{"compound": "ordered MnSe0.75Te0.25", "system": "two-dimensional (2D) nanosheet, +0.75% uniaxial strain along the shortest lattice vector", "method": "WC", "near-Fermi-level density of states (DOS, window half-width ≈ 0.2 eV) [states/eV per atom]": 0.441, "spin polarization around the Fermi energy [%]": 43.74, "highest spin magnetic moment among all atomic sites [Bohr magnetons]": 1.574}
{"compound": "ordered Sn0.5Ge0.5", "space_group": "R3m", "method": "GFN1-xTB (tight binding)", "atomic volume [Å³ per atom]": 28.5}
{"compound": "SbNbAs2Cl2", "space_group": "P3m1", "method": "SevenNet-l3i5 (machine-learned potential)", "remark": "doubtful: it includes the strain energy of another functional's geometry", "ΔHf [eV per atom]": -0.35}
{"compound": "ordered Ta0.75Nb0.25Si", "space_group": "Pmmm", "method": "LDA", "near-Fermi-level density of states (DOS, window half-width ≈ 0.2 eV) [states/eV per atom]": 0.600}
{"compound": "NbSeTe", "space_group": "P-6m2", "method": "LDA", "remark": "doubtful: it includes the strain energy of another functional's geometry", "ΔHf [eV per atom]": -0.64}
{"compound": "VNbO4", "space_group": "P2_1/c", "system": "treated as non-magnetic", "method": "r²SCAN", "near-Fermi-level density of states (DOS, window half-width ≈ 0.4 eV) [states/eV per atom]": 0.743}
{"compound": "LaZn2", "space_group": "P6/mmm", "system": "under +0.75% shear between [1-100] and [0001]", "method": "PBEsol", "near-Fermi-level density of states (DOS, window half-width ≈ 0.2 eV) [states/eV per atom]": 0.825, "average vF [10⁵ m/s]": 4.038, "strain energy [meV per atom]": 0.079, "τ [GPa]": 0.166}
{"compound": "low-temperature 4H-strontium manganite", "method": "r²SCAN", "remark": "not the ground state; doubtful: it includes the strain energy of another functional's geometry", "ΔHf [eV per atom]": -2.62}